{"formula": "low-density amorphous InGaZnO4 (5.24 g/cm³)", "case": "In atom (neighbours O at 2.02, 2.09, 2.12, 2.19 and 2.21 Å; nearest metal In at 3.17 Å; 4.44 Å from the defect) at an O vacancy holding one H (charge 0; as H on metal; the missing O was bonded to 1 In and 2 Zn; nearest metals Zn at 1.6 Å, Zn at 2.0 Å, In at 2.1 Å, Zn at 3.8 Å and In at 4.0 Å)", "xc": "HSE06 on r²SCAN geometries", "remark": "a learned potential made the glass; it may ionize in a larger cell; this form is never the stable one in HSE06", "Ns↑ − Ns↓ in the atom's PAW sphere [electrons]": 0.004, "on-site p spin magnetisation within the PAW radius [electrons]": 0.000, "d contribution to the atomic spin moment inside the PAW sphere [electrons]": 0.001}